First-principles data

[HISS] rhombohedral intermetallic FeIr2Pd [R3m]: density of states N(E) averaged over approximately EF ± 0.2 eV = 0.423 states/eV per atom, spin polarization ratio near the Fermi energy = -32.64 %, largest local magnetic moment (spin contribution) = 3.559 μB
[r²SCAN] intermetallic LaAu2, thin (110)-oriented layer, about 8 Å thick, with Ag for the outermost Au: density of states N(E) averaged over approximately EF ± 0.2 eV = 0.769 states/eV per atom
[HISS] intermetallic Ta3Nb4Rh, thin (110)-oriented layer, about 9 Å thick, with Mo for the outermost Nb: density of states N(E) averaged over approximately EF ± 0.2 eV = 0.706 states/eV per atom
[LDA] tetragonal lithium uranium nitride (LiUN2) [I41/amd]: density of states N(E) averaged over approximately EF ± 0.2 eV = 0.888 states/eV per atom, spin polarization ratio near the Fermi energy = 89.04 %, largest local magnetic moment (spin contribution) = 0.785 μB
[r²SCAN] Ta2CN [P3m1], (11-20) surface, 9.7 Å film: density of states N(E) averaged over approximately EF ± 0.2 eV = 0.408 states/eV per atom
[r²SCAN+D3(BJ)] orthorhombic intermetallic SrGa2Al(010) surface [Pnma], 10.4 Å film (remark: doubtful): density of states N(E) averaged over approximately EF ± 0.2 eV = 0.392 states/eV per atom
[BEEF-vdW] monoclinic intermetallic Au3Cu2(001) surface [C2/m], 8.9 Å film (remark: doubtful: the k-mesh, or the interpolation on it, may be too coarse): density of states N(E) averaged over approximately EF ± 0.2 eV = 0.262 states/eV per atom
[r²SCAN] monoclinic tin telluride (Sn5Te6) [C2/m], (110) slab, 12.4 Å film: density of states N(E) averaged over approximately EF ± 0.2 eV = 0.443 states/eV per atom
[rev-vdW-DF2] tetragonal intermetallic Ca3AgIn2(110) surface [P4/mmm], 5.2 Å film (remark: doubtful): density of states N(E) averaged over approximately EF ± 0.2 eV = 0.621 states/eV per atom
[LDA] hexagonal intermetallic Pd5Zn(10-10) surface [P-62m], 16.3 Å film: density of states N(E) averaged over approximately EF ± 0.2 eV = 1.565 states/eV per atom
[HSE12s] Au2AgZn4 [R-3m], (0001) surface, 13.8 Å film: density of states N(E) averaged over approximately EF ± 0.2 eV = 0.258 states/eV per atom
[r²SCAN] tetragonal intermetallic La5PtZn4(110) surface [P4/mmm], 10.4 Å film: density of states N(E) averaged over approximately EF ± 0.2 eV = 0.798 states/eV per atom
[HSE06] BaRhAg2In4 [R-3m], (11-20) surface, 4.6 Å film: density of states N(E) averaged over approximately EF ± 0.2 eV = 0.443 states/eV per atom
[GGA-PBEsol] Ta3V2C5 [C2/m], (100) surface, 4.4 Å film: density of states N(E) averaged over approximately EF ± 0.2 eV = 0.571 states/eV per atom
[r²SCAN] Sr4In2Ga [R-3m], (10-11) surface, 9.5 Å film: density of states N(E) averaged over approximately EF ± 0.2 eV = 1.250 states/eV per atom
[r²SCAN] rhombohedral Zr3TaC2N2(11-20) surface [R-3m], 4.8 Å film: density of states N(E) averaged over approximately EF ± 0.2 eV = 0.433 states/eV per atom